compound & space group & case & method & result & observed \\
\hline
Al & - & thin (110)-oriented layer, about 10 Å thick & DFT-r2SCAN & work function 4.01 eV & - \\
AlSb & F$\bar{4}$3m, no. 216 & (1 1 0) surface, 15.2 Å film & DFT-PBEsol & electron affinity 4.39 eV & electron affinity = 3.65 eV (single crystal, (110) face, photoelectric threshold minus gap) \\